DFT results

Pt6Cu3NiAl6 (I4mm)
functional: SOGGA11
remark: doubtful: it includes the strain energy of another functional's geometry
Pt3Cu2Al3–Pt3Ni2Al3 mixing energy (P4mm endmembers as reference): -14.44 meV atom⁻¹

Al6Ni3CuPt6 (I4mm)
functional: SOGGA11
remark: doubtful: it includes the strain energy of another functional's geometry
Pt3Cu2Al3–Pt3Ni2Al3 mixing energy (P4mm endmembers as reference): -14.50 meV atom⁻¹